Crystal	Symmetry	Theory	Result
Sc$_{2}$RuCu$_{2}$	No. 139	r²SCAN	Drude plasma energy ħΩ_p 4.26 eV; rms band velocity at the Fermi level 5.18 ×10⁵ m/s; resistivity–mean free path product (ρλ) 14.9 ×10⁻¹⁶ Ω m²; smallest intraband plasma frequency 4.24 eV; maximum plasma energy ħω_p 4.29 eV; ρ × λ (best axis) 14.8 ×10⁻¹⁶ Ω m²
CuSc$_{6}$Br$_{10}$	No. 2	r²SCAN+rVV10	Drude plasma energy ħΩ_p 1.42 eV; rms band velocity at the Fermi level 2.18 ×10⁵ m/s; resistivity–mean free path product (ρλ) 55.4 ×10⁻¹⁶ Ω m²; smallest intraband plasma frequency 1.05 eV; maximum plasma energy ħω_p 1.62 eV; ρ × λ (best axis) 42.7 ×10⁻¹⁶ Ω m²
Ag$_{4}$InSb	No. 216	r²SCAN	Drude plasma energy ħΩ_p 5.50 eV; rms band velocity at the Fermi level 8.45 ×10⁵ m/s; resistivity–mean free path product (ρλ) 15.2 ×10⁻¹⁶ Ω m²
Rb3CrCl7	P4/mbm	r²SCAN+U+rVV10	Drude plasma energy ħΩ_p 0.73 eV; rms band velocity at the Fermi level 0.86 ×10⁵ m/s; resistivity–mean free path product (ρλ) 91.6 ×10⁻¹⁶ Ω m²; smallest intraband plasma frequency 0.66 eV; maximum plasma energy ħω_p 0.85 eV; ρ × λ (best axis) 69.6 ×10⁻¹⁶ Ω m²
BaAg$_{3}$Ga	No. 42	r²SCAN	Drude plasma energy ħΩ_p 3.45 eV; rms band velocity at the Fermi level 4.96 ×10⁵ m/s; resistivity–mean free path product (ρλ) 23.4 ×10⁻¹⁶ Ω m²; smallest intraband plasma frequency 3.20 eV; maximum plasma energy ħω_p 3.61 eV; ρ × λ (best axis) 21.4 ×10⁻¹⁶ Ω m²
Nb5VW2	I4/mmm	r²SCAN	Drude plasma energy ħΩ_p 4.91 eV; rms band velocity at the Fermi level 3.89 ×10⁵ m/s; resistivity–mean free path product (ρλ) 8.93 ×10⁻¹⁶ Ω m²; smallest intraband plasma frequency 4.86 eV; maximum plasma energy ħω_p 5.00 eV; ρ × λ (best axis) 8.93 ×10⁻¹⁶ Ω m²
La$_{6}$As$_{2}$PTe$_{3}$	No. 12	r²SCAN+rVV10	Drude plasma energy ħΩ_p 3.03 eV; rms band velocity at the Fermi level 4.99 ×10⁵ m/s; resistivity–mean free path product (ρλ) 28.1 ×10⁻¹⁶ Ω m²; smallest intraband plasma frequency 2.62 eV; maximum plasma energy ħω_p 3.34 eV; ρ × λ (best axis) 23.9 ×10⁻¹⁶ Ω m²
WMnCo2	P4/mmm	r²SCAN	Drude plasma energy ħΩ_p 4.25 eV; rms band velocity at the Fermi level 3.60 ×10⁵ m/s; resistivity–mean free path product (ρλ) 11.1 ×10⁻¹⁶ Ω m²; smallest intraband plasma frequency 3.93 eV; maximum plasma energy ħω_p 4.82 eV; ρ × λ (best axis) 8.54 ×10⁻¹⁶ Ω m²
Ti2Ni3Zn	P4/mmm	r²SCAN	Drude plasma energy ħΩ_p 3.72 eV; rms band velocity at the Fermi level 2.79 ×10⁵ m/s; resistivity–mean free path product (ρλ) 11.0 ×10⁻¹⁶ Ω m²; smallest intraband plasma frequency 3.50 eV; maximum plasma energy ħω_p 3.83 eV; ρ × λ (best axis) 10.8 ×10⁻¹⁶ Ω m²
RaGa$_{2}$	No. 191	r²SCAN	Drude plasma energy ħΩ_p 2.65 eV; rms band velocity at the Fermi level 3.64 ×10⁵ m/s; resistivity–mean free path product (ρλ) 30.2 ×10⁻¹⁶ Ω m²; smallest intraband plasma frequency 2.11 eV; maximum plasma energy ħω_p 2.88 eV; ρ × λ (best axis) 26.8 ×10⁻¹⁶ Ω m²
Co$_{8}$Cu	No. 139	r²SCAN	Drude plasma energy ħΩ_p 6.87 eV; rms band velocity at the Fermi level 5.61 ×10⁵ m/s; resistivity–mean free path product (ρλ) 7.61 ×10⁻¹⁶ Ω m²; smallest intraband plasma frequency 6.83 eV; maximum plasma energy ħω_p 6.94 eV; ρ × λ (best axis) 6.59 ×10⁻¹⁶ Ω m²
Pt$_{4}$In	No. 87	r²SCAN	Drude plasma energy ħΩ_p 3.88 eV; rms band velocity at the Fermi level 3.33 ×10⁵ m/s; resistivity–mean free path product (ρλ) 13.8 ×10⁻¹⁶ Ω m²; smallest intraband plasma frequency 3.71 eV; maximum plasma energy ħω_p 3.96 eV; ρ × λ (best axis) 13.7 ×10⁻¹⁶ Ω m²